DFT results

At the r2SCAN+rVV10 level, RbCu2TaTe4 (space group Ama2, No. 40) shows an electron band mass of 2.00 m_e.
At the r2SCAN+rVV10 level, V2MoO8 (space group Cm) shows a V 3d electron count per atom (filled states) of 2.9, a V 3d-band center vs. VBM (occupied states) of -3.38 eV, a Mo 4d electron count per atom (filled states) of 3.3, a Mo 4d-band center vs. VBM (occupied states) of -4.63 eV, an O 2p electron count per atom (filled states) of 4.7 and an O 2p-band center vs. VBM (occupied states) of -2.58 eV.